Within r2SCAN+rVV10, the ligand transfer Cl* + Zn(CH3)2 → CH3* + ZnCl(CH3), which hands CH3 to a top Mg atom (originally bonded to 5 Cl) on (10-14) MgCl2 (1.56 nm² cell) is found to have a ΔZPE_ads (before reaction) of 0.05 eV and a reaction ZPE change, ΔZPE_rxn (separated products minus separated reactants) of -0.01 eV. Within r2SCAN-D4//ωB97X-D3(BJ), the gas-phase protolysis WHCp2I + HI → WCp2I2 + H2 (remark: the same calculation in ωB97M-V missed its lab check on transition metals' reaction enthalpies) is found to have a ΔH_r(T = 298 K) of -49.1 kJ mol⁻¹. A Zn atom (with a share of the trapped electrons; neighbours O at 1.92, 2.08 and 2.21 Å; nearest metal Ga at 2.47 Å; 2.64 Å from the defect) at interstitial H (charge -1; as a hydroxyl; nearest metals Ga at 2.3 Å, Zn at 2.6 Å, In at 2.7 Å, Ga at 2.8 Å and In at 2.8 Å) in amorphous 3:1:2 indium-gallium-zinc oxide was studied in r2SCAN (remark: not checked against measurements; a learned potential made the glass; it may ionize in a larger cell; metals trap two of the electrons, and in HSE06 such forms are almost never as stable as charge +1; without the cell's charged background, about 0.2 eV higher per unit of positive charge; with the core hole its sign may differ), where its Zn 1s XPS binding energy shift (initial-state approximation) referenced to the mean of all Zn sites in the defect-free film equals 0.53 eV and its Zn 1s binding energy shift without final-state effects, relative to the same atom in the absence of the defect equals 0.38 eV. An O atom (bonded to 1 In, 1 Ga and 1 Zn at 1.79 to 2.09 Å) in amorphous 1:4:1 indium-gallium-zinc oxide (defect-free, quenched sample 5) was studied in HSE06 on r2SCAN geometries (remark: such values missed their lab check; a learned potential made the glass), where its ¹⁷O quadrupolar coupling constant C_Q equals 3.96 MHz.